Calculated properties

CoPd2Ni5 (Immm), (001) surface, 15.0 Å film | DFT (r2SCAN) | density of electronic states g(E) within roughly 0.2 eV on either side of the Fermi level: 1.050 states/eV per atom | spin polarization around the Fermi energy: -73.12 % | maximum local spin moment: 1.995 μ_B
Rh4ZrSc5 (P4/mmm), (110)-oriented surface, t_film = 9.0 Å | v2-sregTM (remark: doubtful) | density of electronic states g(E) within roughly 0.2 eV on either side of the Fermi level: 0.778 states/eV per atom
PbAgCe (P6_3mc), (10-10)-oriented surface, t_film = 8.4 Å | hybrid DFT (HSE06) | density of electronic states g(E) within roughly 0.2 eV on either side of the Fermi level: 0.460 states/eV per atom | spin polarization around the Fermi energy: -13.12 % | maximum local spin moment: 1.038 μ_B
AlAg2 (P2_1/m), (010)-oriented surface, t_film = 6.0 Å | hybrid DFT (HSE06) | density of electronic states g(E) within roughly 0.2 eV on either side of the Fermi level: 0.249 states/eV per atom
YRh3P (I4mm) | r²SCAN+SOC | density of electronic states g(E) within roughly 0.2 eV on either side of the Fermi level: 0.485 states/eV per atom
Pd2HfP2 (P-3m1), (11-20)-oriented surface, t_film = 5.8 Å | DFT-PBEsol | density of electronic states g(E) within roughly 0.2 eV on either side of the Fermi level: 0.512 states/eV per atom
HfTaS3Se (Pm) | r²SCAN+D3(BJ) | density of electronic states g(E) within roughly 0.2 eV on either side of the Fermi level: 0.339 states/eV per atom
BiZrHf (I4mm), (110)-oriented surface, t_film = 10.6 Å | TM | density of electronic states g(E) within roughly 0.2 eV on either side of the Fermi level: 1.170 states/eV per atom
V3C (Cmcm) | optB88-vdW | density of electronic states g(E) within roughly 0.2 eV on either side of the Fermi level: 0.534 states/eV per atom
MoHfGe (Pnma), (001)-oriented surface, t_film = 12.4 Å | DFT (LDA) | density of electronic states g(E) within roughly 0.2 eV on either side of the Fermi level: 0.538 states/eV per atom
WCo2Pt (I-4m2) | DFT (r2SCAN) | density of electronic states g(E) within roughly 0.2 eV on either side of the Fermi level: 0.542 states/eV per atom | ⟨v_F⟩: 3.139 10⁵ m/s | spin polarization around the Fermi energy: 18.32 % | maximum local spin moment: 1.661 μ_B
Al2Ti6C (Fm-3m), (111)-oriented surface, t_film = 18.9 Å | hybrid DFT (HSE06) | density of electronic states g(E) within roughly 0.2 eV on either side of the Fermi level: 0.359 states/eV per atom | spin polarization around the Fermi energy: -64.40 % | maximum local spin moment: 0.720 μ_B
In4Ag2Au3 (P3m1), (11-20)-oriented surface, t_film = 9.0 Å | vdW-DF3-opt1 (remark: doubtful) | density of electronic states g(E) within roughly 0.2 eV on either side of the Fermi level: 0.426 states/eV per atom
CuGeP2, film, in (110) orientation,, roughly 8 angstroms thick, using the ordered phase's crystallographic axes, outermost phosphorus atoms replaced by antimony | DFT (LDA) | density of electronic states g(E) within roughly 0.2 eV on either side of the Fermi level: 0.257 states/eV per atom
MgAg2Cu (I-4m2) | DFT (r2SCAN) | density of electronic states g(E) within roughly 0.2 eV on either side of the Fermi level: 0.280 states/eV per atom | ⟨v_F⟩: 12.78 10⁵ m/s
D022 Ni3W | hybrid DFT (HSE06) | density of electronic states g(E) within roughly 0.2 eV on either side of the Fermi level: 0.512 states/eV per atom | ⟨v_F⟩: 4.147 10⁵ m/s